When Se substituting for Te (Se_Te) in cubic Mg3CdTe4 (space group #215) (chemically ordered alloy) is calculated with r2SCAN+rVV10, the Bader charge of the Se atom in charge state 0 is -1.46 e.